amorphous form of InGaZnO4, In atom (neighbours O at 2.05, 2.07, 2.13, 2.29 and 2.45 Å; nearest metal Zn at 3.17 Å; 2.66 Å from the defect) at an O vacancy holding two H (charge +1; as two H on metals; the missing O was bonded to 1 Ga and 3 Zn; nearest metals Zn at 1.8 Å, Zn at 1.9 Å, Zn at 2.6 Å, Ga at 3.1 Å and In at 3.4 Å) / LAK on r2SCAN geometries (remark: a learned potential made the glass; the structure isn't a minimum in HSE06; the isotropic part lacks core polarization; this form is never the stable one in HSE06) / isotropic ¹¹⁵In hyperfine coupling -80.7 MHz / principal ¹¹⁵In hyperfine value (smallest in size) -78.2 MHz / principal ¹¹⁵In hyperfine value (middle in size) -81.2 MHz / principal ¹¹⁵In hyperfine value (largest in size) -82.6 MHz